Simulation summary

Sb(0001) on Nb2O5(100) (B-type pentoxide structure) / r2SCAN+rVV10 (remark: this method failed a lab check: a work of adhesion's change between two substrates) / work of separation W_sep 0.32 J/m² / Wad (capped at 2γ_metal) 0.32 J/m² / Young's contact angle 86 °
Sb3Pt on HfO2 / r²SCAN (remark: a learned potential made the glass) / work function of the metal surface exposed by separating the interface 4.490 eV / W_sep (unrelaxed) 0.299 J/m²
TiN(001) on ZnF2(110) (rutile structure) / r2SCAN+rVV10 (remark: this method failed a lab check: a work of adhesion's change between two substrates) / work of separation W_sep 0.98 J/m² / Wad (capped at 2γ_metal) 0.98 J/m² / Young's contact angle 117 °
Zn0.625Mg0.375Te/In0.1875Al0.8125Sb on InP0.5625Sb0.4375(110) / HSE06 + SOC (remark: this method failed a lab check: barrier for electrons) / band offset CBM(second layer) − CBM(first layer) -0.110 eV
I4/mmm In(110) on Pnma Li3PO4(100) / r2SCAN+rVV10 with HSE06 band edges (remark: this method failed a lab check: a barrier's change between two metals on one substrate) / Schottky barrier height for electrons 3.92 eV / Schottky barrier height for holes 4.04 eV
interface between Al(001) and WSi2(001) / r2SCAN+rVV10 / work of separation W_sep 2.60 J/m² / Wad (capped at 2γ_metal) 2.39 J/m² / Young's contact angle 0 ° / interface spacing 1.96 Å
HoN(100) with a Ga2AsP(001) [zincblende (100)] overlayer / r2SCAN+rVV10 with HSE06 band edges (remark: 4f levels left out) / band offset VBM(film) − VBM(substrate) 0.73 eV / band offset CBM(film) − CBM(substrate) 1.66 eV
InGaSb2(112) [zincblende (110)] with a GaSb(110) overlayer, coincidence cell 2 / r2SCAN+rVV10 (remark: not checked against measurements) / band offset VBM(film) − VBM(substrate) -0.07 eV / band offset CBM(film) − CBM(substrate) 0.37 eV
crystalline Zr3NbN4 on amorphous HfSiO4 with 4.5 O/nm² between them / r2SCAN with HSE06 band edges (remark: a learned potential made the glass; doubtful) / Schottky barrier height for holes 3.895 eV
Bi2Se3(0001) with a Rb2SnCl6(111) overlayer / r2SCAN+rVV10 with HSE06 band edges / band offset VBM(film) − VBM(substrate) -2.08 eV
CaGa4O7(100) contacted by Tc(0001) / r2SCAN+rVV10 with HSE06 band edges (remark: this method failed a lab check: a barrier's change between two metals on one substrate) / Schottky barrier height for electrons 1.43 eV / Schottky barrier height for holes 3.05 eV
TiOs on top of β-Ga2O3(100) / r2SCAN with HSE06 band edges (remark: this method failed its lab check) / Schottky barrier height for electrons 0.01 eV / Schottky barrier height for holes 4.17 eV
Hf2Si on top of Si(111), with interfacial B / r²SCAN / interface energy E_int 0.93 J/m²
Hf2Ga on top of 3C-SiC(001) / r²SCAN / interface energy E_int 1.41 J/m²
IrP3(110) with an AlInP2(100) [zincblende (110)] overlayer / r2SCAN+rVV10 with HSE06 band edges / band offset VBM(film) − VBM(substrate) -1.53 eV / band offset CBM(film) − CBM(substrate) -0.04 eV
Immm Rb2PtS2(011) on C2/c CaGa4O7(110) / r2SCAN+rVV10 / work of separation W_sep 0.72 J/m² / closest atomic contact across the interface 2.29 Å / interface dipole potential -1.19 eV
CoAl on Ge(111) / r²SCAN / interface energy E_int 1.12 J/m²
Cu in an interfacial interstitial site of the Ge-on-Si(001) heterostructure, sheet concentration of 0.84×10¹⁴ atoms/cm² / r²SCAN (remark: another sort of site lies lower) / E(impurity at interface) − E(impurity in bulk Si) 0.05 eV / E(impurity at interface) − E(impurity in bulk Ge) -0.52 eV
Sr on InP(110) / r2SCAN with HSE06 band edges (remark: this method failed a lab check: a barrier's change between two contacts on one III–V crystal; this method failed a lab check: a barrier's change between two nitrides or other such compounds on Si or Ge) / Schottky barrier height for electrons 0.15 eV / Schottky barrier height for holes 1.19 eV
CaIr on Al2O3 / r2SCAN with HSE06 band edges (remark: a learned potential made the glass; doubtful) / Schottky barrier height for holes 5.026 eV
F-43m AlP(110) on I-42d AgGaS2(110), fit 2 / HSE (remark: this method missed its lab check) / band offset VBM(film) − VBM(substrate) 0.18 eV / band offset CBM(film) − CBM(substrate) 0.16 eV
In0.125Ga0.875As0.125Sb0.875/In0.5625Ga0.4375As0.5625Sb0.4375 heterostructure (substrate: InAs(001)) / HSE06 + SOC / band offset CBM(second layer) − CBM(first layer) -0.392 eV / band offset VBM(first layer) − VBM(second layer) 0.240 eV / calculated energy gap of the first layer 0.422 eV / calculated energy gap of the second layer 0.271 eV
MgTi2O5(001) with a SrCaSi(100) overlayer / r2SCAN+rVV10 with HSE06 band edges / band offset VBM(film) − VBM(substrate) 3.68 eV / band offset CBM(film) − CBM(substrate) 0.07 eV
NiGe(001)/CoSn(10-10) junction / r2SCAN+rVV10 / work of separation W_sep 2.82 J/m² / closest atomic contact across the interface 2.18 Å / Φ(film) − Φ(substrate) 0.28 eV
interface between Cd(0001) and WC-terminated W2C(110) / r2SCAN+rVV10 / work of separation W_sep 2.07 J/m² / Wad (capped at 2γ_metal) 0.92 J/m² / Young's contact angle 0 ° / interface spacing 1.87 Å
C49-TiSi2 on top of Si(001), with interfacial In / r²SCAN / interface energy E_int 1.67 J/m²
Ag3AsS4(110) with a Se(10-10) overlayer / r2SCAN+rVV10 with HSE06 band edges / band offset VBM(film) − VBM(substrate) 0.18 eV / band offset CBM(film) − CBM(substrate) 0.16 eV
interface between Ti(0001) and MgO(110) / r2SCAN+rVV10 / interface spacing 2.21 Å
Al3Pt on amorphous ZrO2 / r²SCAN (remark: a learned potential made the glass) / work function of the metal surface exposed by separating the interface 4.193 eV / W_sep (unrelaxed) 2.139 J/m²
TmOI(001)/monoclinic Ga2O3(100) junction / r2SCAN+rVV10 / work of separation W_sep 0.28 J/m² / closest atomic contact across the interface 3.43 Å / interface dipole potential -0.15 eV
Ta3B2(110)/SnS2(0001) junction / r2SCAN+rVV10 (remark: this method failed a lab check: work of separation) / work of separation W_sep 4.21 J/m²
Zn_Ga substitutional defect at the interface between Pt(311) and GaN(10-10), sheet concentration of 2.02×10¹⁴ atoms/cm² / r²SCAN (remark: an idealized interface; this method failed its lab check on Si and Ge) / E(Ga site, bulk GaN) − E(main interface site) 1.22 eV / energy at the Ga site in the sixth atomic layer of GaN relative to the main interface site 1.09 eV / energy difference (Ga site in the 3rd atomic plane of GaN minus main interface site) 0.73 eV / E_rel (Ga site, GaN atomic layer 2, main interface site = 0) 0.42 eV / energy on the Ga site in the first atomic layer of GaN relative to the main interface site 0.00 eV